HF$_{2}$⁻-mediated Sc–N bond scission in the ScN model cluster ScCl$_{2}$(H$_{2}$O)-NHSc(OH)$_{2}$(H$_{2}$O) in water, 3 additional explicit H₂O, etchant at 1 mol L⁻¹, path starting with binding of the new group at the metal center by r2SCAN-D4/SMD//B3LYP-D4 (remark: this method missed its lab check; no saddle was found, so a constrained structure stands in for it; includes the metal's uptake of water; the metal may hold too few waters; forms with a further bridge, which can be much lower, were left out) => Gibbs energy of the third transition state relative to the separated reactants (Sc-N breaks and H transfer, 25 °C) -108.5 kJ/mol
Ge–Ge bond cleavage by water in the Ge cluster model Ge(OH)F$_{2}$-GeH$_{3}$ in the aqueous phase, associative reaction in pure water with 3 more waters included explicitly by ωB97M-V/SMD//B3LYP-D4 (remark: this method missed its lab check; in ωB97M-V/SMD it lies below a neighboring minimum, so is no barrier from that side) => Gibbs energy of the third transition state relative to the separated reactants (H transfer, 25 °C) 175.2 kJ/mol
attack by H$_{2}$O$_{2}$, with retention of its O–O bond, that ruptures the In–O bond of an InF$_{2}$(H$_{2}$O)-OIn(OH)$_{2}$(H$_{2}$O) cluster representing In$_{2}$O$_{3}$ in aqueous medium, 3 additional explicit H₂O, etchant at 1 mol L⁻¹, path starting with binding of the new group at the metal center by ωB97M-V/C-PCM//B3LYP-D4 (remark: this method missed its lab check; a structure keeps a stray imaginary mode; includes the metal's uptake of water; the metal may hold too few waters; forms with a further bridge, which can be much lower, were left out) => Gibbs energy of the third transition state relative to the separated reactants (In-O breaks, 25 °C) -54.0 kJ/mol
aqueous oxidation of the Si-P bond of Si(OH)3-PH2 (a cluster model of phosphorus-doped silicon) by peracetic acid, multistep oxidation in 1 M etchant with 3 extra explicit solvent waters by PBE0-D3(BJ)/SMD//B3LYP-D4 (remark: this method missed its lab check; in ωB97M-V/SMD it lies below a neighboring minimum, so is no barrier from that side) => Gibbs energy of the third transition state relative to the separated reactants (Si-P breaks and 4 H transfers, 25 °C) -301.4 kJ/mol